First-principles data

At the LAK level, NbW (space group Cmme) shows an electronic DOS in a window of about ±0.2 eV centered on the Fermi energy of 0.681 states/eV per atom and a mean Fermi velocity ⟨v$_F$⟩ of 5.722 10⁵ m/s.
According to LAK, NbMo$_2$ (space group P4/nmm) has an electronic DOS in a window of about ±0.2 eV centered on the Fermi energy of 0.463 states/eV per atom.
According to r2SCAN+SOC, PtCu$_2$In (space group I$\bar{4}$m2) has an electronic DOS in a window of about ±0.2 eV centered on the Fermi energy of 0.318 states/eV per atom and a mean Fermi velocity ⟨v$_F$⟩ of 8.583 10⁵ m/s.
According to DFT (r2SCAN), AuCuCoSn (space group P3m1) (under an applied pressure of 15 GPa) has an electronic DOS in a window of about ±0.2 eV centered on the Fermi energy of 0.513 states/eV per atom, a mean Fermi velocity ⟨v$_F$⟩ of 4.172 10⁵ m/s, an orientationally averaged unscreened plasma frequency of 4.209 eV, a basal-plane Drude plasma energy ħω_p of 4.542 eV, a Drude ħω_p (c-axis component) of 3.448 eV and a ρ$_{0λ}$ averaged over transport directions of 13.05 10⁻¹⁶ Ω m².
According to hybrid DFT (HSE06), NbVC (space group P4/nmm) has an electronic DOS in a window of about ±0.2 eV centered on the Fermi energy of 0.323 states/eV per atom.
According to DFT (r2SCAN), ZrPt2Se4Te2 (space group P-3m1) has an electronic DOS in a window of about ±0.2 eV centered on the Fermi energy of 0.243 states/eV per atom.
According to r2SCAN+SOC, Mo$_8$Pd (space group I4/mmm) has an electronic DOS in a window of about ±0.2 eV centered on the Fermi energy of 0.895 states/eV per atom.
At the DFT (PBEsol) level, NiCuPb$_2$ (space group P$\bar{3}$m1) shows an electronic DOS in a window of about ±0.2 eV centered on the Fermi energy of 0.539 states/eV per atom, a mean Fermi velocity ⟨v$_F$⟩ of 7.197 10⁵ m/s, a Hill shear modulus of 34.47 GPa, a Young's modulus (Voigt–Reuss–Hill average) of 91.43 GPa, an elastic tensor component C$_{11}$ of 120.6 GPa and an elastic tensor component C$_{12}$ of 68.50 GPa.
At the PBEsol+SOC level, CaMn$_2$Sn$_2$ (space group I4/mmm) (at the lattice parameters of BaMn$_2$Sn$_2$) shows an electronic DOS in a window of about ±0.2 eV centered on the Fermi energy of 0.449 states/eV per atom, a max. atomic spin moment m$_s$ of 3.546 Bohr magnetons and a maximum magnitude of the site-projected orbital moment of 0.030 Bohr magnetons.
According to DFT (LDA), NiAsTe (space group P3m1) has an electronic DOS in a window of about ±0.2 eV centered on the Fermi energy of 0.420 states/eV per atom and a mean Fermi velocity ⟨v$_F$⟩ of 7.625 10⁵ m/s.
According to hybrid DFT (HSE06), Al$_2$Ga$_2$N$_3$As (space group P3m1) has an electronic DOS in a window of about ±0.2 eV centered on the Fermi energy of 0.062 states/eV per atom.
According to DFT (PBEsol), B11 TiAg (space group P4/nmm) has an electronic DOS in a window of about ±0.2 eV centered on the Fermi energy of 0.464 states/eV per atom and a mean Fermi velocity ⟨v$_F$⟩ of 3.969 10⁵ m/s.
According to DFT (PBEsol), HfZr$_2$VN$_4$ (space group Pmmm) (at the lattice parameters of HfZr$_2$TiN$_4$) has an electronic DOS in a window of about ±0.2 eV centered on the Fermi energy of 0.445 states/eV per atom and a spin polarization near E$_F$ of 18.59 %.
At the LDA (VWN) level, AgRuAu$_2$ (space group I$\bar{4}$m2) shows an electronic DOS in a window of about ±0.2 eV centered on the Fermi energy of 1.157 states/eV per atom, a mean Fermi velocity ⟨v$_F$⟩ of 2.153 10⁵ m/s, a spin polarization near E$_F$ of -44.53 % and a max. atomic spin moment m$_s$ of 1.262 Bohr magnetons.
At the DFT (PBEsol) level, SnPb$_3$C$_2$Ge$_2$ (space group Pmm2) (under biaxial strain of -1.6% in the (001) plane) shows an electronic DOS in a window of about ±0.2 eV centered on the Fermi energy of 0.310 states/eV per atom, an E(ε) − E(0) of 3.258 meV atom⁻¹ and an average in-plane normal stress (+ tensile, − compressive) of -1.173 GPa.
According to DFT (LDA), Pd$_4$NiAu (space group P4/mmm) has an electronic DOS in a window of about ±0.2 eV centered on the Fermi energy of 1.411 states/eV per atom, a spin polarization near E$_F$ of -31.78 % and a max. atomic spin moment m$_s$ of 0.786 Bohr magnetons.
According to DFT (LDA), MgCu$_2$PbTe$_4$ (space group I$\bar{4}$2m) has an electronic DOS in a window of about ±0.2 eV centered on the Fermi energy of 0.226 states/eV per atom.
According to SOGGA, TaTiSi (space group Fmmm) has an electronic DOS in a window of about ±0.2 eV centered on the Fermi energy of 0.638 states/eV per atom.
At the r2SCAN-L level, Ta$_2$Mo$_5$ (space group I4/mmm) shows an electronic DOS in a window of about ±0.2 eV centered on the Fermi energy of 0.554 states/eV per atom.
According to HISS, CdRh2Sn (space group Fm-3m) has an electronic DOS in a window of about ±0.2 eV centered on the Fermi energy of 0.450 states/eV per atom and a mean Fermi velocity ⟨v$_F$⟩ of 5.023 10⁵ m/s.
At the MS-PBEl level, AuInGeO4 (space group I-4) (on the lattice of AgInGeO4) shows an electronic DOS in a window of about ±0.2 eV centered on the Fermi energy of 0.413 states/eV per atom.
According to HISS, RhIrCu$_4$ (space group P4/mmm) has an electronic DOS in a window of about ±0.2 eV centered on the Fermi energy of 0.536 states/eV per atom.
According to N12, HfZr$_2$TaN$_4$ (space group P3m1) has an electronic DOS in a window of about ±0.2 eV centered on the Fermi energy of 0.341 states/eV per atom.
At the r2SCAN-L level, CoPt$_2$ (space group Immm) (at the lattice parameters of RhPt$_2$) shows an electronic DOS in a window of about ±0.2 eV centered on the Fermi energy of 0.903 states/eV per atom, a mean Fermi velocity ⟨v$_F$⟩ of 3.683 10⁵ m/s, a spin polarization near E$_F$ of -41.57 % and a max. atomic spin moment m$_s$ of 2.085 Bohr magnetons.
According to SCAN, LaPd$_4$Ag$_2$ (space group I4/mmm) has an electronic DOS in a window of about ±0.2 eV centered on the Fermi energy of 0.398 states/eV per atom.
At the DFT (LDA) level, TiNbCu$_3$Al$_3$ (space group P4mm) shows an electronic DOS in a window of about ±0.2 eV centered on the Fermi energy of 0.632 states/eV per atom.
At the HISS+SOC level, Mo4AlC2As (space group P-6m2) shows an electronic DOS in a window of about ±0.2 eV centered on the Fermi energy of 0.539 states/eV per atom.
According to DFT (PBEsol), Pb$_3$MgPtTe$_5$ (space group R3m) has an electronic DOS in a window of about ±0.2 eV centered on the Fermi energy of 0.384 states/eV per atom.
At the DFT (r2SCAN) level, GeSi$_5$C$_2$ (space group Pmm2) (+2.4% uniaxial deformation along [100]) shows an electronic DOS in a window of about ±0.2 eV centered on the Fermi energy of 0.034 states/eV per atom, an E(ε) − E(0) of 6.002 meV atom⁻¹ and a tension-positive uniaxial stress of 5.276 GPa.
At the LAK level, Y3HfO (space group Pm-3m) shows an electronic DOS in a window of about ±0.2 eV centered on the Fermi energy of 1.334 states/eV per atom.
At the BLYP level, Sc$_2$CuIn (space group P4/mmm) shows an electronic DOS in a window of about ±0.2 eV centered on the Fermi energy of 0.903 states/eV per atom and a mean Fermi velocity ⟨v$_F$⟩ of 2.844 10⁵ m/s.
At the SCAN+rVV10 level, AuCoP (space group F$\bar{4}$3m) shows an electronic DOS in a window of about ±0.2 eV centered on the Fermi energy of 0.347 states/eV per atom, a mean Fermi velocity ⟨v$_F$⟩ of 7.416 10⁵ m/s, a spin polarization near E$_F$ of 21.95 % and a max. atomic spin moment m$_s$ of 1.513 Bohr magnetons.